First-principles data

When K3US4 (P2/c) is calculated with r2SCAN+rVV10, the average Bader volume of K is 21.6 Å3, the average Bader volume of U is 18.8 Å3 and the average Bader volume of S is 35.3 Å3.
We ran r2SCAN meta-GGA on Cu6SnO8 (Fm-3m) and found that its ⟨μ_spin(Cu)⟩ including induced moments is 0.77 μB.
We ran r2SCAN+U on Sr2Ca6Mn8O21 (P1) and found that its density of electronic states at εF is 0.098 per eV per atom.
When Mg3Au (P6_3/mmc) is calculated with r2SCAN meta-GGA, the elastic shear modulus is 33.0 GPa, the elastic modulus (E) is 84.7 GPa, the Poisson ratio (ν) is 0.28, the mass density is 5.60 g/cm^3, the bulk modulus −V(∂P/∂V) is 64.5 GPa and the universal elastic anisotropy index is 0.46.
We ran r2SCAN+rVV10 on SrYCuTeS2 (Cmcm) and found that its average Bader volume of Sr is 19.8 Å3, its average Bader volume of Y is 14.8 Å3, its average Bader volume of Cu is 14.2 Å3, its average Bader volume of Te is 39.7 Å3 and its average Bader volume of S is 31.9 Å3.
When MgHgTe2 (P3m1) is calculated with r2SCAN+rVV10, the electron band mass is 0.32 m₀.
We ran r2SCAN shifted to the HSE06 gap+SOC on AgSbSeS (R3m) and found that its calculated offset of the absorption onset above the band gap is 0.26 eV, its photon energy hν at the 10 per micron onset of direct absorption is 1.92 eV, its absorption coefficient at 589 nm from direct transitions is 13 per μm and its ideal solar cell efficiency for a 0.5 μm thick absorber with direct absorption only is 23.2 %.
When HfSi2O6 (C2/c) is calculated with HSE06 hybrid DFT, the calculated electronic band gap is 7.44 eV.
We ran r2SCAN meta-GGA on La3YO6 (R-3) and found that its in-plane (ab) electron effective mass is 0.66 m₀ and its electron effective mass along [001] is 0.57 m₀.
When Ag2FeAlO4 (P-3m1) is calculated with r2SCAN+U, the mh* (ab plane) is 2.8 m₀ and the c-axis hole effective mass is 6.6 m₀.
We ran r2SCAN meta-GGA on MgZr2TiC (P4/mmm) and found that its electron population outside the atomic regions per formula unit is 0.02.
When 119Sn Mössbauer spectroscopy of GaSnON (Pca2_1) is calculated with r2SCAN+rVV10, the Sn Mössbauer isomer shift with respect to CaSnO3 or SnO2 is 2.74 mm/s, the tin quadrupole splitting Δ is 2.35 mm/s, the Vzz(Sn) is -27.9 ×10²¹ V/m² and the quadrupole asymmetry parameter for tin is 0.28.